Computed values

Formula & Space group & System & Functional & Remark & Result & measured \\
\hline
Al$_3$N$_2$As & Imm2 & - & DFT (PBE) & - & calculated bandgap 0.00 eV & - \\
wurtzite AlP (10$\bar{1}$0) & - & d$_{slab}$ = 13.4 Å & PET-MAD-S 1.6 (machine-learned potential) & - & surface energy σ 0.90 J m⁻² & - \\
HfW$_3$O$_8$ & P1 & - & DFT (PBE) & doubtful: the cell and its end members may not have kept one structure & energy of mixing ΔE$_{mix}$ (reference states: HfO$_2$ and WO$_2$, both in space group P21/c) 67.60 meV/atom & - \\
AuCu$_4$Al$_5$ & Cm & - & r2SCAN meta-GGA & - & unit-cell parameter a 12.16 Å; unit-cell parameter b 4.113 Å; lattice parameter c 7.048 Å; density 6.748 g cm⁻³; average nearest-neighbor distance 2.464 Å; angle between the a and c axes of the conventional cell 125.1 deg & - \\
Zr$_3$NbN$_4$ & Pm$\bar{3}$m & - & SevenNet-0 (machine-learned potential) & - & energy of mixing ΔE$_{mix}$ (reference states: ZrN and NbN, both in space group Fm$\bar{3}$m) -13.17 meV/atom & - \\
alpha-LiAlO$_2$ (11$\bar{2}$0) & - & d$_{slab}$ = 7.0 Å & PBE0@PBE & - & IP 7.34 eV & - \\
Rb$_2$SeBr$_3$Cl$_3$ & R$\bar{3}$m & - & PBE+D3(BJ) & doubtful & directionally averaged hole effective mass (harmonic mean) 1.371 m₀ & - \\
h-MgO & P63/mmc & (10-10) surface, 9.1 Å film & DFT (PBE) & - & calculated bandgap 3.01 eV & bulk MgO (rocksalt, Fm-3m): band gap = 7.67 eV (direct) \\
MoSTe & - & point defect Te$_{\mathrm{S}}^{×}$ in a sheet, 36-site supercell & DFT (PBEsol) & doubtful & CBM depth below vacuum 3.44 eV & - \\
B1 GeC (001) & - & d$_{slab}$ = 19.5 Å & DFT-LDA & - & density of states within about 0.2 eV of the Fermi energy 0.392 states/eV per atom & - \\
B19′ NiTi (010) & - & d$_{slab}$ = 9.9 Å & DFT (PBEsol) & - & density of states within about 0.2 eV of the Fermi energy 0.996 states/eV per atom & - \\
Sb$_2$Te$_3$ & Pnma & atomically thin sheet, 2L & optB86b-vdW & - & IP 4.75 eV & - \\
ScGaInAlO$_6$ & Cm & - & r2SCAN meta-GGA & doubtful: it includes the strain energy of another functional's geometry & energy of mixing ΔE$_{mix}$ (reference states: Sc$_2$InAlO$_6$ and Ga$_2$InAlO$_6$, both in space group Cm) -48.80 meV/atom & - \\
wurtzite CdTe (10$\bar{1}$0) & - & d$_{slab}$ = 12.1 Å & DFT (PBE) & - & CBM depth below vacuum 4.11 eV & CdTe (zinc blende, F-43m): electron affinity = 4.3 eV \\
ordered Al$_{0.5}$Ga$_{0.5}$F$_3$ & R$\bar{3}$ & point defect F$_{\mathrm{i}}^{×}$, 32-site supercell & DFT (PBE) & - & largest atomic shift in the host crystal 0.197 Å & - \\
Sn$_2$GeSiO$_8$ & P2 & - & AM05 & - & calculated largest E$_g$ near the Fermi energy 2.099 eV; calculated E$_{LUMO}$ − E$_{HOMO}$ 2.099 eV & - \\